monoclinic InGaZnO4 [P2/m, monoclinic], O interstitial (O_{i}), Ga and Zn ordered in rows, charge +1, spin 1/2, about Cs symmetry, nucleus: In with 6 O at 2.16 to 2.24 Å, 4.64 Å from the atom with the most spin by r2SCAN on HSE06 geometries (remark: the state is in doubt; the isotropic part lacks core polarization) -> Fermi contact hyperfine parameter a of ¹¹⁵In -17.9 MHz, anisotropic ¹¹⁵In hyperfine interaction constant b (A∥ = a + 2b) 0.19 MHz
bixbyite In2O3 [Ia-3, cubic], Na-on-In substitution (Na_{In}), charge -1, spin 1/2, on the In site with 6 O at a mean 2.18 Å, about C1 symmetry, nucleus: In with 6 O at 2.08 to 2.40 Å, 2.4 Å from the atom with the most spin by HSE06 hybrid DFT (remark: this charge is never the stable one; the isotropic part lacks core polarization) -> Fermi contact hyperfine parameter a of ¹¹⁵In -218 MHz, anisotropic ¹¹⁵In hyperfine interaction constant b (A∥ = a + 2b) 2.96 MHz